## Zn$_{2}$MgAs$_{2}$ [P-3m1], temperature: 300
r2SCAN results
lattice thermal conductivity along [001] at 300 K obtained by solving the BTE with r2SCAN force constants: 1.79 W/mK